DFT results

Compound	Symmetry	Case	Functional	Remark	Result
LiRb2PO4	Cmc21	-	r²SCAN+rVV10	-	modulus of rigidity (G) 17 GPa; elastic modulus 45 GPa
BiK3O4	P-1	-	r²SCAN+rVV10	-	modulus of rigidity (G) 18 GPa; elastic modulus 48 GPa
In8Te12Se3	C2/c	-	r²SCAN+rVV10	-	formation enthalpy -0.44 eV atom⁻¹
La5Ge3	P63/mcm	(0001) facet, same facet, different termination	r²SCAN	-	workfunction 2.19 eV
Li2NaAsO4	Pmn21	-	r²SCAN	-	net spin moment 0.00 Bohr magnetons per atom
AlCo2Sc2	Immm	-	r²SCAN	-	modulus of rigidity (G) 47 GPa; elastic modulus 124 GPa
TiScTlO4	P4/nmm	-	r²SCAN+rVV10	-	volumetric mass density 6.33 g/cm³; signed distance to the hull of all other phases (positive above) 117 meV atom⁻¹; cohesive energy (E_coh) 6.16 eV atom⁻¹
NbTi8Al7N16	P-1	(132) facet	r²SCAN	-	surface energy σ 1.51 J/m2
Ni4YGe2	P42/mnm	(210) facet, without spin polarization	r²SCAN	-	surface energy σ 1.67 J/m2
NaKS2O7	P-1	-	r²SCAN	-	r2SCAN electronic dielectric constant 2.25
BiCd2O6As	Cmc21	-	HSE	-	theoretical band gap 3.31 eV
WZr15O32	P1	-	r²SCAN	-	cell volume per atom 11.7 Å3/atom
stannite HgCu2GeS4	I-42m	(001) facet	r²SCAN+rVV10	may be polar	surface energy σ 1.13 J/m2
Ti3B2	P4/mbm	(111) facet	GGA-PBEsol	-	workfunction 3.69 eV
InNb2	I4/mmm	-	r²SCAN	-	bulk modulus 142 GPa
GdSbI6	R3	-	r²SCAN+rVV10	-	bulk modulus 12 GPa